DFT results

1. clean W(110) surface, inhibitor layer of methanethiol (bound by MeSH → CH3S* + ½ H2), 1.48 nm² of surface per supercell: RPBE//r2SCAN+rVV10 (remark: r2SCAN+rVV10 missed its lab check on layers' densities and losses; its electronic state is in doubt) saturation coverage, until sites run out or further molecules gain over 2.0 eV less than the first 7.4 molecules per nm²
2. orthorhombic titanium disilicide (space group #70), (110) face, C54 phase, lattice parameters b < a < c, slab thickness 16.5 Å, relaxed with 1×1 periodicity, interlayer distance at the cut 0.72 Å, each side terminated by Si, for Si lying 1.49 Å beneath the highest surface atom: DFT (r2SCAN) (remark: r2SCAN probably overstates the clean faces' magnetism) outward relaxation relative to the bulk-terminated position -0.08 Å, in-plane displacement from the bulk position 0.14 Å, Bader charge -0.67 e, nearest-neighbor Si-Si distance 2.425 Å
3. amorphous Si28B6P4O75 (BPSG, 3 B : 2 P : 14 Si), reaction P=O + NH3 → P(NH2)-OH of one molecule with one P=O bond, at one 1.45 Å bond picked for a low transition state, with the attacked P bonded to O at 1.45, O at 1.56, O at 1.57 and O at 1.58 Å, and the double bond's O to P at 1.45 Å, the 2nd of 2 such, in the product: r2SCAN+rVV10 (remark: the glass is a bond-switching model) distance from the attacked P to the double bond's O 1.61 Å, separation between the P under attack and the incoming molecule's N 1.73 Å, internuclear distance r from the transferred H to the N of the attacking molecule 2.32 Å, distance from the double bond's O to the transferred H 0.97 Å
4. aqueous [WO2(O2)(OH)]⁻, roughly trigonal bipyramidal, singlet, ligand bound by 2 O; ligand, in any protonation state: peroxide: B3LYP-D4/C-PCM with no outer waters distance from the tungsten center to the ligand's closest coordinating oxygen 1.942 Å, longest bond length from W to the ligand's O 1.998 Å, W–O(oxido) bond length 1.750 Å, bond length R(W–OH) 1.926 Å